Task: estimate the GLLB-SC result for TiZrBa2O6 (Amm2, no. 38).
Answer: electron band mass 2.90 m_0

In experiments on BaO (phase not stated), the electron mass is 0.86 m_e (500 to 700 K, polaron, Hall mobility).
Q: What does DFT-LDA give for rock-salt BaO (Fm-3m, no. 225)?
A: The electron band mass is 0.46 m_0.